DFT results

near-interfacial O_i defect in an a-SiO2/a-InGaZnO4 stack, amorphous InGaZnO4 side of interface no. 1, distance 4.7 Å, bonding environment (1 In, 1 O, 1 Zn) for q = +2 and (1 Ga, 1 In, 1 Zn) for q = -2 | HSE06 hybrid DFT (remark: one site in one model; a metastable level; the glass itself may hold the carrier; not converged with the cell's size; this method missed its lab check) | ε(0/-1) − E_VBM, a-InGaZnO4 2.57 eV | conduction band minimum of amorphous InGaZnO4 minus the (0/-1) charge transition level 0.06 eV | ε(0/-1) − E_VBM, a-SiO2 2.93 eV | conduction band minimum of amorphous SiO2 minus the (0/-1) charge transition level 4.54 eV
HfZrO4 (Pc), N on O's site, on the O site with 2 Hf + 2 Zr neighbours at a mean 2.19 Å, net spin 0 μB at charge +7 and 1 μB at charge +6, in a metastable form at charge +6 | HISS (remark: it has rearranged away from the named sites; one charge is never the lowest (negative U); an unsure charge correction; a lower structure may be missing; the host also self-traps holes; such values missed their lab check) | Eem for hole capture at q = +6 (vertical, if radiative) 3.12 eV | vertical optical ionization energy, hole to the valence band, initial charge state +7 5.52 eV